Crystal; Symmetry; Functional; Remark; Result
film of tantalum nitride (10-10) [P-6m2] on GeAsSe (001) [Pnna], lattice match 2; -; r²SCAN+rVV10 with HSE06 band edges; this method failed a lab check: a barrier's change between two metals on one substrate; "Ec − EF at the interface 1.73 eV; EF − Ev at the interface 0.552 eV"
CH on BiITe; -; HSE06 with r²SCAN's spin-orbit shift; -; "calculated band gap Eg of BiITe 1.17 eV; calculated band gap Eg of CH 4.32 eV"
NbTi on amorphous HfSiO4; -; r²SCAN with HSE06 band edges; "a learned potential made the glass; doubtful"; EF − Ev at the interface 4.76 eV
gold (111) [Fm-3m]/silver thiophosphate (010) [Pmn21] junction; -; r²SCAN+rVV10; this method failed a lab check: work of separation; work of separation W_sep 0.838 J/m²
lanthanum indate/strontium zirconate interface on BaSn0.5Ti0.5O3(001); -; a dielectric-dependent hybrid+SOC; -; "valence band offset of LaInO3 with respect to SrZrO3 0.691 eV; calculated band gap Eg of LaInO3 4.87 eV; calculated band gap Eg of SrZrO3 5.91 eV"
monolayer MoTe2 on Pd(111); -; r²SCAN+rVV10; -; "rigid work of separation 1.59 J/m²; interfacial spacing 2.43 Å; contact work function 5.37 eV; sheet-induced vacuum level shift -0.857 eV"
Fddd Ag2SO4(111) on P63mc AlN(10-10); -; r²SCAN+rVV10 with HSE06 band edges; -; "valence band offset of Ag2SO4 with respect to AlN -0.763 eV; conduction band offset of Ag2SO4 with respect to AlN -3.25 eV"
zinc oxide (10-10) [P63mc] covered by lanthanum borate (101) [Pnma]; -; r²SCAN+rVV10 with HSE06 band edges; -; "valence band offset of LaBO3 with respect to ZnO -0.482 eV; conduction band offset of LaBO3 with respect to ZnO 3.73 eV"
Ir2HfSi; Cmcm; DFT-r2SCAN; -; formation energy -1.00 eV atom⁻¹
Pmmn CuTe(001) on Fm-3m NaI(100); -; r²SCAN+rVV10 with HSE06 band edges; this method failed a lab check: a barrier's change between two metals on one substrate; "Ec − EF at the interface 3.09 eV; EF − Ev at the interface 1.38 eV"
lanthanum oxychloride/mercuric iodide bilayer; -; r²SCAN+rVV10 with HSE06 band edges; -; conduction band offset of LaOCl with respect to HgI2 1.76 eV
SrHg (110) [Pm-3m]/boron nitride (0001) [P63/mmc] junction; -; r²SCAN+rVV10; this method failed a lab check: work of separation; work of separation W_sep 0.324 J/m²